Cd6SeSTe4 in P3 by DFT (LDA) → computed band gap 0.31 eV